Simulation summary

crystal, space group, method, result
Bi₅CuS₈ (bismuth copper sulfide), #216, r²SCAN+rVV10, number of electrons in occupied 6s states per Bi atom 2.0; occupied Bi 6s band centre relative to the VBM -10.21 eV; number of electrons in occupied 6p states per Bi atom 2.2; number of electrons in occupied 3d states per Cu atom 9.7; occupied Cu 3d band centre relative to the VBM -1.10 eV; number of electrons in occupied 3p states per S atom 4.7
BiIn₄SnS₈ (bismuth indium tin sulfide), #160, r²SCAN+rVV10, reflectivity (450 nm) 30 %; reflectivity (550 nm) 25 %; reflectivity (633 nm) 29 %; reflectivity (650 nm) 28 %
Ba₅PtSe₄ (barium platinum selenide), #139, r²SCAN+rVV10, bulk-to-shear modulus ratio 1.79; P-wave velocity VP 3.56 km s⁻¹; shear sound velocity 2.01 km s⁻¹; Debye sound velocity vD 2.24 km s⁻¹; Debye temperature 203 K; minimum lattice thermal conductivity 0.39 W/(m·K)
Rb₂PbThSe₄ (rubidium lead thorium selenide), #10, r²SCAN+rVV10, average Bader charge of Rb 0.79 e; average Bader charge of Pb 0.97 e; average Bader charge of Th 2.24 e; average Bader charge of Se -1.20 e
ScMoF₆ (scandium molybdenum fluoride), #225, r²SCAN+U, bulk-to-shear modulus ratio 2.57; P-wave velocity VP 6.98 km s⁻¹; shear sound velocity 3.53 km s⁻¹; Debye sound velocity vD 3.96 km s⁻¹; Debye temperature 460 K; minimum lattice thermal conductivity 1.2 W/(m·K)
CsRbBe2As2, Cm, r²SCAN+rVV10 shifted to the HSE06 gap, theoretical absorption onset relative to the band gap 0.46 eV; photon energy hν at the 10 per micron onset of direct absorption 2.83 eV; direct absorption coefficient at 589 nm 0.00 per μm; limiting efficiency of a 0.5-micrometre-thick solar cell based on the direct absorption spectrum 11.3 %
ZnCoP₂O₇, #2, HSE, theoretical band gap 4.9 eV
AlCrMoO₆ (aluminum chromium molybdenum oxide), #102, r²SCAN+U, electron effective mass m* 2.30 mₑ